r²SCAN+rVV10 gives an unsupported (011) nanosheet comprising 8 cationic layers of orthorhombic Pca21-Hf0.5Zr0.5O2 (polar axis along [001], Hf and Zr ordered in alternate layers, 1×2 supercell, F⁻ adsorbates (positive face) paired with substitutional F_O (negative face), 3 of each per 75 Å²) (remark: not checked against measurements) a deviation of the cation interplanar spacing d_7,8 from its bulk value (planes indexed from the surface with positive polarization charge) of -5.9 %.